With rVV10, we obtain for a tin atom occupying a hafnium lattice site (site 5 of 5) in trigonal ordered HfSe$_{1.4}$Te$_{0.6}$ (P3m1) (1-in-15 replacement) a density of states within about 0.4 eV of the Fermi level of 0.243 states/eV per atom.
Calculations on a neutral strontium vacancy defect in tetragonal RhFeSrAs$_2$ (I$\bar{4}$m2) (cell size N$_{atoms}$ = 25) with r²SCAN yield a density of states within about 0.4 eV of the Fermi level of 0.429 states/eV per atom.
Calculations on Rh substituting for Cu in 2H-CuAlO2 (P63/mmc) (5.56% Rh) with r²SCAN yield a lattice constant a of 2.843 Å, a lattice constant c of 11.34 Å, a mean distance from the doped site to its 2 nearest neighbours of 2.005 Å and a change in volume per atom of 0.239 %.
Calculations on orthorhombic Mn$_2$MoB$_4$ (Immm) with BEEF-vdW yield a density of states within about 0.4 eV of the Fermi level of 0.396 states/eV per atom, a spin polarisation near the Fermi level of -25.45 % and a largest spin moment on one atom of 1.899 μB.
With PET-OMat-S (machine-learned potential), we obtain for CdO (Fm-3m) a longitudinal speed of sound in a polycrystal of 4.793 km/s, a transverse speed of sound in a polycrystal of 2.330 km/s and an elastic Debye temperature of 325.8 K. Experimentally, it has a Debye temperature of 450 K.
With mBEEF, we obtain for a neutral Ga-on-Ti antisite in Ti2Ga5 (P4/mbm) (42-atom cell) a density of states within about 0.4 eV of the Fermi level of 0.489 states/eV per atom.
Calculations on a neutral tin vacancy defect (next to 4 S and 2 Se) in a sheet of SnSSe (cell size N$_{atoms}$ = 24) with HSE yield an electron affinity of 5.0 eV.
With r²SCAN, we obtain for a (001) slab of orthorhombic ordered Cs$_{0.5}$Li$_{0.5}$I (Immm) (8.6-Å-thick slab) a mean distance to the nearest neighbour of 3.054 Å, a distance between the film's outermost nuclei of 6.446 Å and a shortest distance between two atoms of 2.769 Å.
With BLYP, we obtain for Ba2AgO6I (R-3) a theoretical gap between filled and empty levels of 0.064 eV.
Calculations on monoclinic PbSnCdBeAs$_4$ (C2) with HSE (remark: doubtful: it includes the strain energy of another functional's geometry) yield an energy of mixing from BeCdSn2As4 and BeCdPb2As4 in the I-4 structure of 6.889 meV/atom.
Calculations on a (001) slab of orthorhombic Pd$_2$B (Pnnm) (4.7-Å-thick slab) with LDA yield a density of states within about 0.2 eV of the Fermi level of 0.456 states/eV per atom.
With BLYP, we obtain for monoclinic ordered Ba$_{0.5}$Ca$_{0.5}$Al$_2$O$_4$ (Pm) a theoretical band gap of 4.4 eV.
With TM, we obtain for a gold atom occupying a zinc lattice site (next to 8 Mg and 4 Zn) in monoclinic ordered Mg$_{0.625}$Zn$_{0.375}$ (C2/m) (1-in-12 replacement) (remark: doubtful) a density of states within about 0.4 eV of the Fermi level of 0.317 states/eV per atom.
Calculations on rhombohedral ordered In$_{0.875}$Ga$_{0.125}$Se (R3m) with HISS yield a theoretical band gap of 1.6 eV.
With HSE12, we obtain for a neutral ruthenium vacancy defect (site 4 of 4) in tetragonal Al$_8$CuCoRu$_6$ (P4/mmm) (cell size N$_{atoms}$ = 32) (remark: doubtful) a density of states within about 0.4 eV of the Fermi level of 0.255 states/eV per atom.
Calculations on monoclinic LaAcS$_4$ (Cm) with HSE yield an energy of formation of -2.1 eV per atom.